Calculations on the reaction O-H* + O-Hf(OMe)3* → (O)2Hf(OMe)2* + MeOH (later ligand exchange; following O-H* + Hf(OMe)4 → O-Hf(OMe)3* + MeOH; the grafted Hf is bonded to one O and two OH of the surface) on amorphous SiO<sub>2</sub> with 4.1 OH/nm² (surface cell area 1.45 nm²) with transition-state theory on rev-vdW-DF2//r2SCAN+rVV10 (remark: r2SCAN+rVV10 missed its lab check on barriers; one patch of a glass that a learned potential made; the products lie above the transition state) yield a log10 of the rate coefficient for crossing the barrier, in s⁻¹, at 100 °C of 11.0, a log10 of the rate coefficient for crossing the barrier, in s⁻¹, at 200 °C of 11.3, a log10 of the rate coefficient for crossing the barrier, in s⁻¹, at 300 °C of 11.5 and a log10 of the rate coefficient for crossing the barrier, in s⁻¹, at 400 °C of 11.7.
Calculations on the reaction H* + H* → H2(g) (recombinative desorption; both atoms leave one Ge atom) with both atoms from the first of two neighbouring top atoms that aren't dimerised (GeH-H and GeH-H) on H-covered Si(001)-2×1 (surface cell area 2.36 nm²) with transition-state theory on RPBE//r2SCAN+rVV10 (remark: r2SCAN+rVV10 missed its lab check on barriers) yield a log10 of the rate coefficient for crossing the barrier, in s⁻¹, at 400 °C of 2.2, a log10 of the rate coefficient for crossing the barrier, in s⁻¹, at 600 °C of 4.9, a log10 of the rate coefficient for crossing the barrier, in s⁻¹, at 800 °C of 6.5 and a log10 of the rate coefficient for crossing the barrier, in s⁻¹, at 1000 °C of 7.7.
Calculations on the reaction C2H5* → H* + C2H4(g) (β-hydride elimination; the group's β H atom goes to a surface Ge atom that is two bonds from its site) at the two atoms of one dimer (Ge-C2H5 and Ge-H) on (001)-(2×1) surface of Si with a Ge surface layer one atom thick, clean away from the reaction site (surface cell area 2.36 nm²) with transition-state theory on r2SCAN+rVV10 (remark: not checked against measurements; a spin crossing wasn't calculated; a state with two lone dangling bonds may have a lower, spin-polarized form; the products lie above the transition state) yield a log10 of the rate coefficient for crossing the barrier, in s⁻¹, at 400 °C of 0.9, a log10 of the rate coefficient for crossing the barrier, in s⁻¹, at 600 °C of 3.8, a log10 of the rate coefficient for crossing the barrier, in s⁻¹, at 800 °C of 5.6 and a log10 of the rate coefficient for crossing the barrier, in s⁻¹, at 1000 °C of 6.9.